oxidation of the Si-Si linkage in SiH(SiH₃)₂-SiH₃ (a molecular model of silicon) in aqueous media with H₂SO₅ as the oxidant, microsolvated by 3 additional waters, 1 M etchant with its components preassociated, oxidation in a single step; r2SCAN-D4/SMD//B3LYP-D4 (remark: this method missed its lab check; the change with temperature is unreliable); log10 of the per-bond transition state theory rate in s⁻¹ at 80 °C with 1 M preformed etchant complex: -0.6; log10 of the per-bond transition state theory rate in s⁻¹ at 130 °C with 1 M preformed etchant complex: 0.0